Calculated properties

At the DD-PBE0 level, N on O's site in amorphous InGaZnO4 (cooled at 270 K/ps) (at an O site originally bonded to Ga at 1.90 Å, Ga at 2.04 Å, In at 2.12 Å, In at 2.30 Å) (remark: a learned potential made the glass; not checked against measurements, and a related check on crystals missed; a single hole may be bound too weakly; one site in one model) shows a (0/+) defect level below the bottom of the conduction band of 0.66 eV, a (-/0) defect level below the bottom of the conduction band of 1.31 eV, a (0/+) defect level above the top of the valence band of 2.92 eV and a (-/0) defect level above the top of the valence band of 2.27 eV.